| compound | space group | system | method | net spin moment [Bohr magnetons per atom] |
|---|---|---|---|---|
| Zr₂Ti₂CrN₅ | I4/mmm, #139 | (110) surface plane, slab thickness = 4.4 Å | BLYP | 0.3 |